First-principles data

Ga4Mn2Sc (I4/mmm, no. 139) by DFT-HSE06 (remark: doubtful) → enthalpy of formation -0.30 eV per atom